According to hybrid DFT (HSE06), cubic antiperovskite Ba$_{3}$SnO has a calculated E$_{gap}$ (HOMO-LUMO) of 0.000 eV.
At the DFT (r2SCAN) level, a neutral O vacancy (site 1 of 8) in CaLa$_{3}$Ti$_{4}$O$_{12}$ (space group Pm, monoclinic) (40-atom host supercell) shows an average outward movement of the atoms coordinating the defect site of -0.002 Å and a maximum atomic displacement in the host lattice of 0.092 Å.
According to DFT-PBEsol, a (110) slab of Ca$_{5}$PdAu$_{4}$ (space group P4/mmm, tetragonal) (thickness t = 5.0 Å) has an E$_{surf}$ of 0.7 J m-2.
According to r²SCAN+rVV10, a 2D slab of YCuMnTe$_{3}$ (space group Cmcm, orthorhombic) (N = 2 layers) has an electron work function of 4.6 eV.
According to r²SCAN0, Si$_{8}$P$_{7}$N (space group Cm, monoclinic) has a median energy of optical transitions of 5.697 eV.
At the DFT (LDA) level, a (11$\bar{2}$0) slab of VNiGa (space group P6$_{3}$/mmc, hexagonal) (thickness t = 8.2 Å) shows a D(E) averaged from about 0.2 eV below to about 0.2 eV above E$_{F}$ of 0.835 states/eV per atom.
At the MACE-MPA-0 (machine-learned potential) level, Y$_{6}$BiSb$_{2}$O$_{6}$ (space group Fmmm, orthorhombic) shows a mean atomic volume of 20 Å^3/atom.
According to DFT-PBEsol, the (110) surface of VNi2Zn (space group P4/mmm) (9.0 Å film) has an electron work function of 4.6 eV.
According to hybrid DFT (HSE06), Ca$_{4}$GeTe$_{3}$S$_{2}$ (space group P1, triclinic) has a mean atomic volume of 29 Å^3/atom.
At the hybrid DFT (HSE06) level, a neutral Se antisite on the Hf site in HfPtSe$_{2}$Te$_{2}$ (space group P$\bar{3}$m1, trigonal) (24-atom host supercell) (remark: doubtful) shows a D(E) averaged from about 0.4 eV below to about 0.4 eV above E$_{F}$ of 0.125 states/eV per atom.
According to DFT-PBEsol, Sc5AuAl4 (space group P4/mmm) has a bulk modulus of 87 GPa.
At the DFT (r2SCAN) level, a neutral Se vacancy (site 3 of 3) in LaY$_{4}$Se$_{5}$ (space group R$\bar{3}$m, rhombohedral) (30-atom simulation cell, with respect to the elemental phases) shows a ΔE$_{f}$ of 4.6 eV.
At the DFT-PBEsol level, HfZr$_{4}$Zn$_{5}$ (space group P4/mmm, tetragonal) shows a formation energy of -0.3 eV/atom.
At the DFT-PBEsol level, a (101) film of VPd3Cu2 (about 13 Å thick ({301} on the underlying tetragonal axes)) shows an electron work function of 4.6 eV.
At the DFT (LDA) level, Sb substituting for Te (site 5 of 5) in Be$_{3}$Zn$_{3}$SeTe$_{5}$ (space group P3m1, trigonal) (on 1 of 15 sublattice sites) shows a calculated largest eigenvalue gap in the neighborhood of the Fermi level of 0.594 eV and a calculated E$_{gap}$ (HOMO-LUMO) of 0.000 eV.
According to MGGAC, a sheet of HfZrS3Se (space group C2/m) (2 layers) has an electron affinity χ of 5.3 eV.